Calculated properties

Compound & Case & Theory & Remark & Thermodynamic transition level ε(+1/-1) relative to the Ge valence band maximum [eV] \\
\hline
an O vacancy with added F near the interface of GeO2 on Ge(001) & 0.4 Å into the amorphous GeO2 from interface 1 & HISS & one site in one model; the same calculation in HSE06 missed its lab check & 0.81 \\
H_i in the interfacial region of HfO$_{2}$ on Ge(001) & 1.2 Å into the Ge from interface 2, the lower (001) face of Ge against HfO2, bonded to 1 O at charge +1, bonded to 1 O at charge -1 & TASK & one site in one model; includes a wider rearrangement of the stack; the H stays a proton, with its electrons on the stack's own atoms; its depth differs with its charge; the same calculation in HSE06 missed its lab check & 0.61 \\